First-principles data

compound  space group  case  theory  remark  shortest Ga-P bond length at the Ga core [Å]  d_max(Ga–P) at the Ga core [Å]  smallest Ga-Ga bond distance at the Ga core [Å]  longest Ga–Ga bond length in the Ga dislocation core [Å]
GaP  F-43m  Frank partial of vacancy type, Burgers vector 1/3⟨111⟩, line along ⟨110⟩, fault plane (111), lowest core structure found, dipole array with cores 17 Å apart  r2SCAN  not checked against measurements  2.30  2.51  2.45  2.50